Computed values

formula	symmetry	case	functional	result
AuCu3-type YIn3	No. 221	(001) plane strained biaxially by +1%	DFT (LDA)	DOS near EF (about ±0.2 eV) 0.439 states/eV per atom; mean Fermi speed 7.200 10⁵ m/s; ΔE vs. the undeformed cell 2.025 meV per atom; direction-averaged in-plane stress σip (positive for tension) 1.404 GPa
dhcp Ag	-	-	DFT (LDA)	DOS near EF (about ±0.2 eV) 0.268 states/eV per atom; mean Fermi speed 13.73 10⁵ m/s
CuRu3	No. 123	constrained to the CuAl3 lattice	DFT-r2SCAN	DOS near EF (about ±0.2 eV) 1.406 states/eV per atom; mean Fermi speed 3.527 10⁵ m/s
LuNi2Ga2	No. 139	-	SCAN	DOS near EF (about ±0.2 eV) 0.740 states/eV per atom
TiMo	No. 221	-	DFT-PBE	DOS near EF (about ±0.2 eV) 1.679 states/eV per atom; mean Fermi speed 4.285 10⁵ m/s; direction-averaged ωp 8.623 eV; bulk resistivity × MFP, directional mean 3.657 10⁻¹⁶ Ω m²
NiRu	No. 166	-	DFT-r2SCAN	DOS near EF (about ±0.2 eV) 1.188 states/eV per atom; mean Fermi speed 4.039 10⁵ m/s; direction-averaged ωp 7.722 eV; free-carrier plasma energy in the ab plane 8.072 eV; unscreened plasma frequency along c 6.968 eV; bulk resistivity × MFP, directional mean 4.678 10⁻¹⁶ Ω m²
breithauptite (NiSb)	-	at a pressure of 15 GPa	WC	DOS near EF (about ±0.2 eV) 0.423 states/eV per atom
beta-Sn	-	-	DFT-PBEsol	DOS near EF (about ±0.2 eV) 0.471 states/eV per atom; mean Fermi speed 12.85 10⁵ m/s; energy relative to the diamond cubic phase -30.49 meV per atom
SrNi2As2	No. 139	-	DFT-PBEsol	DOS near EF (about ±0.2 eV) 0.534 states/eV per atom
A15 V3Ir	Pm-3n	-	DFT-PBEsol	DOS near EF (about ±0.2 eV) 0.665 states/eV per atom; Voigt–Reuss–Hill shear modulus 131.0 GPa; VRH Young's modulus 336.5 GPa; C11 484.0 GPa; C12 147.4 GPa; C44 110.7 GPa
hcp Li	P63/mmc	-	DFT-PBE	DOS near EF (about ±0.2 eV) 0.490 states/eV per atom; mean Fermi speed 7.669 10⁵ m/s
Ga3P2Sb	No. 156	constrained to the Ga3P2As lattice	DFT-PBEsol	DOS near EF (about ±0.2 eV) 0.050 states/eV per atom
PtAg	No. 123	-	DFT-PBEsol	DOS near EF (about ±0.2 eV) 0.676 states/eV per atom; mean Fermi speed 5.489 10⁵ m/s; Voigt–Reuss–Hill shear modulus 49.83 GPa; VRH Young's modulus 137.6 GPa; C11 324.4 GPa; C12 111.5 GPa
φ-AgIn2	I4/mcm	-	DFT-r2SCAN	DOS near EF (about ±0.2 eV) 0.377 states/eV per atom
Ti2CN	No. 166	constrained to the Hf2CN lattice	DFT-PBEsol	DOS near EF (about ±0.2 eV) 0.426 states/eV per atom; mean Fermi speed 4.882 10⁵ m/s; direction-averaged ωp 5.288 eV; free-carrier plasma energy in the ab plane 5.404 eV; unscreened plasma frequency along c 5.049 eV; bulk resistivity × MFP, directional mean 9.595 10⁻¹⁶ Ω m²
TaMo	Pm-3m	on the lattice of WMo	AM05	DOS near EF (about ±0.2 eV) 0.524 states/eV per atom